Computed values

structurally rearranged OH-functionalized amorphous SiO2 that has adsorbed 0.7 HCl molecules per square nanometer, surface unit cell of 1.45 nm² by rev-vdW-DF2//r2SCAN+rVV10 (remark: a rebuilt layer, which a real surface needn't reach; one patch of a glass that a learned potential made) => shift of the vacuum level from the unmodified surface, relative to the potential deep in the slab 0.34 eV